Simulation summary

GaP, platinum at the gallium position (Pt(Ga)), charge +1, spin 1, about Cs symmetry, nucleus: P with 4 Ga at 2.36 to 2.37 Å, 5.93 Å from the atom with the most spin, mean of 3 alike by PBEsol on HSE06 geometries (remark: the ground state is unsure; the isotropic part lacks core polarization; in a test radical the isotropic part was over 25% off the all-electron value) → A_iso(³¹P) 23.0 MHz, anisotropic part of the ³¹P hyperfine tensor, (A∥ − a_iso)/2 4.76 MHz
InP, hydrogen interstitial next to an indium vacancy (H(i)–V(In)), charge -1, spin 1/2, about Cs symmetry, nucleus: P with 4 In at 2.56 to 2.57 Å, 4.06 Å from the atom with the most spin, mean of 2 alike by r²SCAN on HSE06 geometries (remark: the isotropic part lacks core polarization) → A_iso(³¹P) 39.6 MHz, anisotropic part of the ³¹P hyperfine tensor, (A∥ − a_iso)/2 16.9 MHz